First-principles data

PBEsol predicts that Ca2NiCuSn4 (Amm2) (remark: without LO-TO splitting) has a top optical phonon of 243 cm-1.

EAM (force field) predicts that W4Ta3 (I4/mmm, tetragonal) (remark: without LO-TO splitting) has a top optical phonon of 176 cm-1.

PET-OMAD-S (machine-learned potential) gives Al5PtIr4 (P4/mmm, tetragonal) (remark: doubtful: it relaxed to a cell whose proportions differ from the given one's by over 8%; without LO-TO splitting) a top optical phonon of 411 cm-1.

PET-MAD-S 1.6 (machine-learned potential) predicts that In3BiTe (P21/m) (remark: doubtful: it relaxed to a cell whose proportions differ from the given one's by over 8%; without LO-TO splitting) has a top optical phonon of 136 cm-1.

PBEsol predicts that In5N2P2Sb (I-4m2, tetragonal) (remark: without LO-TO splitting) has a top optical phonon of 433 cm-1.

PBEsol gives ordered Sn0.2Ge0.8 (I4_1/a, tetragonal) (remark: without LO-TO splitting) a top optical phonon of 271 cm-1.

PBEsol predicts that Sc6PdSi2 (P-62m) (remark: without LO-TO splitting) has a top optical phonon of 299 cm-1.

PET-OMAD-S (machine-learned potential) gives Ga2Au2HfBa (P-6m2, hexagonal) (remark: without LO-TO splitting) a top optical phonon of 205 cm-1.